First-principles data

With RPBE at r2SCAN's lattice, we obtain for a defect pair of substitutional zirconium on the aluminum site and the nitrogen self-interstitial in aluminium nitride (charge state -2, Cs symmetry) a mean distance from N to 3 Al neighbours (for the defect's N, 72-site cell, one k-point) of 1.985 Å.